r²SCAN run on GeSi3C4 (P3m1, No. 156) finished: theoretical bandgap = 2.34 eV
GGA-PBE run on Cd2Hg2SeTe3 (Cm, No. 8) finished: atomic volume = 35.0 A^3/atom
GGA-PBEsol run on CdBe3S2Se2 (P3m1, No. 156) finished: formation enthalpy = -0.77 eV per atom
GGA-PBEsol run on SnAl2SiO6 (R3), on the lattice of SnAl2GeO6 finished: average nearest-neighbour interatomic distance = 1.897 Å, average distance from the Si site to its 6 nearest neighbors = 1.842 Å
PBE+D3(BJ) run on TiZrS4 (P3m1, No. 156) (remark: doubtful: the gap is so narrow that the bands may be inverted) finished: hole effective mass mh* harmonically averaged over directions = 0.565 mₑ
GGA-PBE run on Zn3Ge2 (P4/mbm) finished: formation enthalpy = 0.23 eV per atom
GGA-PBE run on Mn3PdNi4 (Cmmm, No. 65) (remark: doubtful) finished: N(E) within ~0.2 eV of EF = 0.762 states/eV per atom, spin polarisation of the electronic states near the Fermi level = 13.03 %
PBE+D3 run on LiNbO3-type ZnGeO3 (R3c, No. 161) finished: hole effective mass mh* harmonically averaged over directions = 2.704 mₑ
PET-MAD-S 1.6 (machine-learned potential) run on CoNiAs2 (P-3m1, No. 164) finished: frequency of the lowest Γ-point optical mode (negative values denote imaginary frequencies) = 124.2 cm-1
r²SCAN run on A15 Cr3Ir, uniaxial [110] strain of -0.8% finished: N(E) within ~0.2 eV of EF = 1.427 states/eV per atom, E_strained − E_unstrained = 0.677 meV/atom, uniaxial stress σ (positive in tension) = -2.312 GPa
GGA-PBE run on La3TiAl2O9 (P4/mmm, No. 123), uniaxial [110] strain of -2% finished: net magnetization = 0.05 μ_B/atom
PBE0@PBE run on α-AgSbS2 (C2/c), +0.75% uniaxial strain along [001] finished: theoretical bandgap = 2.79 eV [expt.: unstrained AgSbS2 (miargyrite, C2/c): band gap = 1.7 eV]
optB88-vdW run on GeNbCSn (Pmm2, No. 25) finished: N(E) within ~0.2 eV of EF = 0.606 states/eV per atom, mean Fermi velocity ⟨vF⟩ = 4.321 10⁵ m/s
GGA-PBE run on GeSnO3 (Amm2), on the lattice of GeTiO3 finished: frequency of the lowest Γ-point optical mode (negative values denote imaginary frequencies) = -203.6 cm-1
WC run on AgPO3 (R3m, No. 160) finished: hole effective mass mh* harmonically averaged over directions = 2.845 mₑ
GGA-PBE run on Zn2NBr (Pnma), -1.2% biaxial strain in the (100) plane finished: E_strained − E_unstrained = 1.655 meV/atom, average in-plane normal stress (+ tensile, − compressive) = -1.174 GPa
PET-OMat-S (machine-learned potential) run on In2SbAs (P-4m2, No. 115), P-4m2 ordered phase, 33% dissimilar pairs finished: atomic volume = 33.0 A^3/atom
SCAN run on SnSiO4 (Cmmm, No. 65), (001) plane strained biaxially by +2%, remaining dimensions unchanged finished: hole effective mass mh* harmonically averaged over directions = 1.453 mₑ
r²SCAN run on BN, sheet finished: mean 2D Young's modulus = 289.9 N/m
MACE-MPA-0 (machine-learned potential) run on Pb2TiRuO6 (I4/m, No. 87) finished: frequency of the lowest Γ-point optical mode (negative values denote imaginary frequencies) = -30.89 cm-1
GGA-PBE run on In4SbBi3 (P4mm, No. 99) finished: theoretical bandgap = 0.00 eV
GGA-PBEsol run on AlHf2NbO8 (Cmm2, No. 35) finished: atomic volume = 11.3 A^3/atom
GGA-PBEsol run on GeGaSbTe4, two-dimensional crystal, both in-plane lattice constants changed by +2.4% finished: E_strained − E_unstrained = 5.745 meV/atom, average in-plane stress (tensile positive) = 2.366 N/m
r²SCAN+D3(BJ)-ATM run on InGaS2 (R3m, No. 160) finished: formation enthalpy = -0.76 eV per atom